Calculated properties

[r²SCAN-L] TiAg [Pm-3m]: net spin moment = 0.53 μB/atom
[rev-vdW-DF2] Fe₃Pd intermetallic [P2/m, #10]: net spin moment = 2.09 μB/atom
[PBEsol+SOC] Zr₄Cr₂IrRh intermetallic [P4/mmm, #123]: net spin moment = 0.21 μB/atom
[GGA-PBEsol] BeMnTe₂ (beryllium manganese telluride) [I-42d, #122] (remark: not the ground state): net spin moment = 1.25 μB/atom